Compound; Space group; System; Method; Result
orthorhombic HfZr5Al6; #46; long dopant–dopant distance; r²SCAN+SOC; density of states within about 0.4 eV of the Fermi level 0.687 states/eV per atom
GeSi11; Fmm2; -; r2SCAN meta-GGA; "calculated widest gap near the Fermi level 0.401 eV; calculated gap between filled and empty levels 0.401 eV"